Simulation summary

interstitial H in amorphous SnO2, 156-atom sample no. 6; DD-PBE0 + transition-state theory with r²SCAN prefactors (remark: a learned potential made the glass; the activation energy is too high, to judge by measurements on In-Ga-Zn oxides); Ea from an Arrhenius fit of the defect diffusivity over 100–400 °C, charge state +1: 1.31 eV; log D0 (base 10, D0 in cm²/s) from the Arrhenius relation D = D0 exp(-Ea/kT), q = +1, 100 to 400 °C: -1.9
interstitial H in amorphous In-W oxide (In:W = 5:1), 165-atom sample no. 6; HSE06 (relaxed in HSE06) + transition-state theory with r²SCAN prefactors (remark: a learned potential made the glass; the activation energy is too high, to judge by measurements on In-Ga-Zn oxides); Ea from an Arrhenius fit of the defect diffusivity over 100–400 °C, charge state +1: 1.45 eV; log D0 (base 10, D0 in cm²/s) from the Arrhenius relation D = D0 exp(-Ea/kT), q = +1, 100 to 400 °C: 0.1